Calculated properties

According to PBEsol, Rb2InBiBr6 (Fm-3m) (remark: without LO-TO splitting) has a highest Γ-point phonon frequency of 152 cm⁻¹.

At the HSE06+D3(BJ) level, C20H18N4 (P-1) (remark: doubtful: the cell isn't fully relaxed; without LO-TO splitting) shows a highest Γ-point phonon frequency of 3236 cm⁻¹.